Simulation summary

[DFT-PBEsol] Ti4Hf3C3N4 (I4mm), O-for-N substitution (ON) (site 2 of 4), O doping level: 12.5%: average DOS within approximately ±0.4 eV of the Fermi level = 0.325 states/eV per atom
[DFT-HSE06] Ta12Ag2Ir13 (C2), large pair separation: average DOS within approximately ±0.4 eV of the Fermi level = 0.387 states/eV per atom